First-principles data

Task: estimate the r²SCAN result for the (113) surface of CeMg2Si2-type BaPd$_{2}$As$_{2}$.
Answer: surface energy 0.7 J/m2

Task: estimate the r2SCAN+rVV10 result for Sr2ScAlO5 (space group Ima2).
Answer: density 4.44 g/cm³ and cohesive energy 6.36 eV/atom

Task: estimate the r2SCAN+rVV10 result for BaRhSi (space group P4/nmm).
Answer: volume 28 Å³/atom

Task: estimate the r²SCAN result for CeNiGe (space group Pnma).
Answer: density 8.05 g/cm³, cohesive energy 4.91 eV/atom and states at Fermi level 0.651 per eV per atom